amorphous InGaZnO_x (In/Ga/Zn molar ratio 3/2/1), O atom (bonded to 3 In and 1 Zn at 2.03 to 2.27 Å), no defects, quench #8; r2SCAN with semicore states (remark: such values missed their lab check; a learned potential made the glass); ¹⁷O C_Q: 2.53 MHz
amorphous Ga-Zn oxide (Ga:Zn = 1:1), O atom (bonded to 2 Ga and 1 Zn; 3.10 Å from the defect) (the higher in coupling of 2 such) at an O vacancy (charge 0; the missing O was bonded to 1 Ga and 3 Zn; nearest metals Zn at 1.4 Å, Zn at 1.8 Å, Zn at 2.1 Å, Ga at 2.2 Å and Ga at 3.5 Å); HSE06 on r2SCAN geometries (remark: such values missed their lab check; a learned potential made the glass); ¹⁷O C_Q: 5.60 MHz